{"formula": "monoclinic Na3Cr2SbS6", "sg": "No. 12", "xc": "r2SCAN meta-GGA", "electron density of states mass [m_e]": 1.7, "effective density of conduction states at 300 K [per cm³]": 5.4e+19, "distance to the next conduction band of its spin [eV]": 0.10, "distance to the conduction bottom of the other spin [eV]": 0.76, "hole mass [m_e]": 2.0, "hole density of states mass [m_e]": 1.2}
{"formula": "Y5IrAu4", "sg": "P4/mmm", "xc": "r2SCAN meta-GGA", "electrons per atom (filled shells, Y 4d)": 2.1, "band centre from the Fermi level (filled shells, Y 4d) [eV]": -2.67, "electrons per atom (filled shells, Ir 5d)": 8.1, "band centre from the Fermi level (filled shells, Ir 5d) [eV]": -2.44, "electrons per atom (filled shells, Au 5d)": 9.6, "band centre from the Fermi level (filled shells, Au 5d) [eV]": -5.09}
{"formula": "YZn5Ga2", "sg": "Immm", "xc": "r2SCAN meta-GGA", "volume [Å³/atom]": 16.9}
{"formula": "monoclinic Ca3P4O13", "sg": "No. 15", "xc": "r2SCAN meta-GGA", "electrons per atom (filled shells, P 3p)": 1.1, "band centre from the valence band top (filled shells, P 3p) [eV]": -5.57, "electrons per atom (filled shells, O 2p)": 5.1, "band centre from the valence band top (filled shells, O 2p) [eV]": -2.86}
{"formula": "rhombohedral Na3Y3ZrS8", "sg": "No. 166", "xc": "r2SCAN shifted to the HSE06 gap", "refractive index at 589 nm (across c)": 2.48, "refractive index at 589 nm (along c)": 2.27}
{"formula": "Hf6CoSi2", "sg": "P-62m", "xc": "r2SCAN meta-GGA", "theoretical band gap [eV]": 0.00}
{"formula": "tetragonal Mn2FeSi", "sg": "No. 139", "xc": "r2SCAN meta-GGA", "interband ε2 (3 eV)": 17, "interband ε2 (5 eV)": 8.6}
{"formula": "Ru3AlGe2", "sg": "Cmmm", "xc": "r2SCAN meta-GGA", "plasma frequency [eV]": 5.82, "rms Fermi velocity [×10⁵ m/s]": 8.51, "resistivity times mean free path [×10⁻¹⁶ Ω m²]": 13.0, "lowest plasma frequency [eV]": 5.01, "highest plasma frequency [eV]": 6.28, "resistivity times mean free path along best axis [×10⁻¹⁶ Ω m²]": 11.5}
{"formula": "orthorhombic CaLa5Au6", "sg": "No. 71", "xc": "r2SCAN meta-GGA", "unscreened plasma energy of free electrons [eV]": 4.09, "least unscreened plasma energy over polarisations [eV]": 3.88, "lowest plasmon [eV]": 10.60, "plasmonic quality −ε1/ε2 at 633 nm": 0.48, "sunlight absorbed by an opaque piece [%]": 37, "daylight through a 10 nm film [%]": 40}
{"formula": "tetragonal Sn3Te", "sg": "No. 123", "xc": "r2SCAN+rVV10", "unscreened plasma energy of free electrons [eV]": 6.58, "least unscreened plasma energy over polarisations [eV]": 6.40, "lowest plasmon [eV]": 14.58, "plasmonic quality −ε1/ε2 at 633 nm": 0.74, "sunlight absorbed by an opaque piece [%]": 24, "daylight through a 10 nm film [%]": 12}
{"formula": "Ti2Co3Ga2", "sg": "R-3m", "xc": "r2SCAN meta-GGA", "field gradient Vzz (Ti) [×10²¹ V/m²]": 5.58, "field gradient's asymmetry (Ti)": 0.00, "quadrupole coupling size (Ti) [MHz]": 33.3, "highest NQR line (Ti) [MHz]": 7.14, "field gradient Vzz (Ga) [×10²¹ V/m²]": -5.34, "field gradient's asymmetry (Ga)": 0.00}
{"formula": "rhombohedral SrPdAgIn", "sg": "No. 160", "xc": "r2SCAN meta-GGA", "electrons per atom (filled shells, Pd 4d)": 9.5, "band centre from the Fermi level (filled shells, Pd 4d) [eV]": -2.83, "electrons per atom (filled shells, Ag 4d)": 9.8, "band centre from the Fermi level (filled shells, Ag 4d) [eV]": -5.18, "electrons per atom (filled shells, In 5s)": 1.4, "band centre from the Fermi level (filled shells, In 5s) [eV]": -5.85}